First-principles data

At the GGA-PBEsol level, Ni3Fe2Co2 in Imm2 shows a calculated band gap of 0.00 eV.